- α-quartz silica, As-Al pair (As_Si–Al_Si), charge +1, spin 1/2, about C1 symmetry, nucleus: O with 1 Si at 1.60 Å and 1 Al at 1.68 Å, 2.77 Å from the atom with the most spin: PBEsol on HSE06 geometries (remark: HSE06, which gave the structure, may spread the hole too far) ¹⁷O hyperfine coupling (A_xx + A_yy + A_zz)/3 -2.60 MHz, oxygen-17 anisotropic hyperfine constant b, defined by A∥ = a + 2b -18.5 MHz, electric quadrupole interaction constant eQV_zz/h of O-17 -2.76 MHz, Voronoi atomic spin population ρ 0.121 electrons
- monoclinic hafnium oxide (P2₁/c, monoclinic), H-La pair (Hᵢ–La_Hf), charge +1, spin 1/2, about C1 symmetry, nucleus: O with 2 Hf at 2.05 to 2.10 Å, 1 O at 2.09 Å and 1 La at 2.34 Å, with the most spin: PBEsol on HSE06 geometries ¹⁷O hyperfine coupling (A_xx + A_yy + A_zz)/3 -37.1 MHz, oxygen-17 anisotropic hyperfine constant b, defined by A∥ = a + 2b -66.5 MHz, electric quadrupole interaction constant eQV_zz/h of O-17 -6.22 MHz, Voronoi atomic spin population ρ 0.413 electrons
- alpha-alumina, interstitial Cu atom, charge 0, spin 1/2, about C1 symmetry, nucleus: O with 4 Al at 1.85 to 2.02 Å, 1.85 Å from the atom with the most spin: HSE06 (remark: this charge is never the stable one) ¹⁷O hyperfine coupling (A_xx + A_yy + A_zz)/3 -28.8 MHz, oxygen-17 anisotropic hyperfine constant b, defined by A∥ = a + 2b -2.08 MHz, electric quadrupole interaction constant eQV_zz/h of O-17 2.49 MHz, asymmetry parameter η 0.47, Voronoi atomic spin population ρ 0.015 electrons, s contribution to the site's PAW-sphere spin magnetisation 0.003 electrons
- beta-gallium oxide (C2/m, monoclinic), Fe incorporated on the Ga sublattice, charge +1, spin 2, on the Ga site with 6 O at a mean 2.00 Å, about C1 symmetry, nucleus: O with 3 Ga at 1.86 to 2.04 Å and 1 Fe at 2.16 Å, 2.16 Å from the atom with the most spin: r2SCAN on HSE06 geometries (remark: the ground state is unsure; in a test radical the isotropic part was over 25% off the all-electron value) ¹⁷O hyperfine coupling (A_xx + A_yy + A_zz)/3 -13.9 MHz, oxygen-17 anisotropic hyperfine constant b, defined by A∥ = a + 2b -4.21 MHz